Computed values

DFT-HSE06 predicts that Ca substituting for Mg in MgPt3O6 in Cmmm (1 in 6) (remark: doubtful: it includes the strain energy of another functional's geometry) has a ΔE<sub>sub</sub> of -0.92 eV.
DFT-PBEsol predicts that Sb<sub>Cu</sub> in wurtzite-stannite copper zinc silicon selenide (1 out of 8) has a ΔE<sub>sub</sub> of 2.37 eV.
DFT (LDA) gives Ba<sub>Sr</sub> in cubic ordered Sr<sub>0.75</sub>Ca<sub>0.25</sub>Se in Pm-3m, No. 221 (1 out of 12) (remark: doubtful: it includes the strain energy of another functional's geometry) a ΔE<sub>sub</sub> of 0.30 eV.
DFT-PBEsol predicts that Al<sub>Sn</sub> (site 2 of 2) in tetragonal Ru4 Sc1 Sn3 in I4/mmm, No. 139 (1 out of 12) has a ΔE<sub>sub</sub> of -0.79 eV.
TM predicts that Mo<sub>Nb</sub> in rhombohedral Cr3 Fe1 Nb2 in R-3m, No. 166 (1 out of 8) (remark: doubtful: it includes the strain energy of another functional's geometry) has a ΔE<sub>sub</sub> of 0.37 eV.
BEEF-vdW predicts that Cd<sub>Sb</sub> in stephanite (Ag<sub>5</sub>SbS<sub>4</sub>) (1 out of 4) (remark: doubtful: it includes the strain energy of another functional's geometry) has a ΔE<sub>sub</sub> of 0.62 eV.
DFT (LDA) predicts that Mo<sub>Ta</sub> in wolframite-type scandium orthotantalate in P2/c, No. 13 (1 out of 4) (remark: doubtful: it includes the strain energy of another functional's geometry) has a ΔE<sub>sub</sub> of 4.14 eV.
DFT-PBEsol gives Cd substituting for Cu (next to 8 In and 2 Ni) in NiAgCu2In8 in C222 (1 in 6) a ΔE<sub>sub</sub> of 0.46 eV.
DFT-r2SCAN predicts that La<sub>U</sub> (next to 2 Fe and 12 Si) in monoclinic Fe2 Si7 U3 in P2/m, No. 10 (1 out of 6) (remark: doubtful: it includes the strain energy of another functional's geometry) has a ΔE<sub>sub</sub> of 0.87 eV.
r²SCAN+SOC gives Sb<sub>Sn</sub> in hexagonal La2 Pt3 Sn1 in P6<sub>3</sub>/mmc, No. 194 (1 out of 6) (remark: doubtful: it includes the strain energy of another functional's geometry) a ΔE<sub>sub</sub> of -0.66 eV.
r²SCAN+D3(BJ) gives Mg<sub>Zn</sub> in monoclinic Al2 Cu2 Zn1 in P2/c, No. 13 (1 out of 6) (remark: doubtful: it includes the strain energy of another functional's geometry) a ΔE<sub>sub</sub> of 0.16 eV.
rVV10 predicts that Sn substituting for Zr (site 1 of 2) in Hf3Zr2Se6Te4 in P3m1 (1 in 6) has a ΔE<sub>sub</sub> of 3.06 eV.